Formula, Space group, Theory, Result
LiLa3SiS7, P63, DFT (r2SCAN), calculated VBM–CBM gap 2.3 eV
monoclinic GaCu2Te2Se, Cc, r2SCAN+rVV10, maximum ρλ over the transport axes 42.1 ×10⁻¹⁶ Ω m²